Crystal & Symmetry & Case & Method & Remark & net μ$_{spin}$ per cell [μB] & Maximum spin magnetic moment on a single atom [μB] \\
\hline
FeUAs$_{2}$ & P4/nmm, #129 & $\mathrm{Co_{Fe}}$, 12.5% Co substitution & PBEsol & doubtful & 0.854 & 0.629 \\